First-principles data

We ran r2SCAN+rVV10 on C12H13ClO in Cc and found that its VB1–VB2 splitting is 0.00 eV.

We ran r2SCAN+rVV10 on RbTl2InCl6 in R-3 and found that its VB1–VB2 splitting is 0.18 eV.

We ran r2SCAN on CaLa2Ta2N6 in No. 139 and found that its VB1–VB2 splitting is 0.19 eV.

When Na2ScInSe4 in No. 10 is calculated with r2SCAN, the VB1–VB2 splitting is 0.01 eV.

We ran r2SCAN on SrCaAs2O7 in No. 2 and found that its VB1–VB2 splitting is 0.01 eV.

When CaNd2S2F4 in No. 139 is calculated with r2SCAN, the VB1–VB2 splitting is 0.00 eV.

We ran r2SCAN on CuMg2AlSe4 in I-42m and found that its VB1–VB2 splitting is 0.03 eV.

When LaPaSi2O8 in No. 119 is calculated with r2SCAN, the VB1–VB2 splitting is 0.00 eV.

We ran r2SCAN+rVV10 on Tl2SeBr6 in No. 87 and found that its VB1–VB2 splitting is 0.09 eV.

We ran r2SCAN+rVV10 on KYCuBr5 in C2/c and found that its VB1–VB2 splitting is 0.00 eV.

We ran r2SCAN+rVV10 on RbPoS3 in No. 2 and found that its VB1–VB2 splitting is 0.20 eV.

When Ca3ZrSi2O9 in No. 14 is calculated with r2SCAN, the VB1–VB2 splitting is 0.00 eV.

We ran r2SCAN+rVV10 on UOCl4 in No. 87 and found that its VB1–VB2 splitting is 0.07 eV.

When Cs2TiW3O12 in No. 166 is calculated with r2SCAN, the VB1–VB2 splitting is 0.00 eV.

When K4H2S in No. 141 is calculated with r2SCAN+rVV10, the VB1–VB2 splitting is 0.00 eV.

We ran r2SCAN on KThO(AsO4) in C2/c and found that its VB1–VB2 splitting is 1.03 eV.